Simulation summary

* LaYAl2O6 in R32: DFT-PBEsol (remark: doubtful) direction-averaged hole mass m_h (harmonic mean) 0.988 m0
* monoclinic Cd3SiGe2N6 in No. 12: revTPSS (remark: doubtful) direction-averaged hole mass m_h (harmonic mean) 0.632 m0
* tetragonal La2MgO4 in No. 139, -0.8% biaxial strain in the (001) plane: LDA (VWN) (remark: doubtful) direction-averaged hole mass m_h (harmonic mean) 1.915 m0
* monoclinic AlSc3O6 in No. 8, on the lattice of Ga3AlO6: DFT-PBE direction-averaged hole mass m_h (harmonic mean) 1.776 m0
* cubic hafnium silicate in No. 216, on the lattice of GeSiO4: DFT-PBE (remark: doubtful) direction-averaged hole mass m_h (harmonic mean) 1.986 m0
* tetragonal HfAl2BaO6 in No. 123: DFT-PBE direction-averaged hole mass m_h (harmonic mean) 2.051 m0
* 2H-tungsten ditelluride: r2SCAN+rVV10 (remark: doubtful) direction-averaged hole mass m_h (harmonic mean) 0.467 m0
* PX-phase lead titanate, +1% uniaxial strain along [110]: DFT-PBE direction-averaged hole mass m_h (harmonic mean) 1.209 m0, E_strain 0.200 meV per atom, uniaxial stress σ (positive in tension) 0.685 GPa
* trigonal Ga2ScYO6 in No. 164, +1.5% biaxial strain in the (10-10) plane: DFT-r2SCAN direction-averaged hole mass m_h (harmonic mean) 1.210 m0, E_strain 4.246 meV per atom, mean in-plane normal stress in the tension-positive convention 4.118 GPa
* Sc4InN5 in C2/m, -1.5% uniaxial strain along [010]: DFT-PBEsol direction-averaged hole mass m_h (harmonic mean) 0.512 m0, E_strain 3.076 meV per atom, uniaxial stress σ (positive in tension) -5.807 GPa
* trigonal TiGeSi2O8 in No. 156: SCAN direction-averaged hole mass m_h (harmonic mean) 1.889 m0
* monoclinic Al2Ga3InN6 in No. 8: mBJ (remark: doubtful) direction-averaged hole mass m_h (harmonic mean) 0.833 m0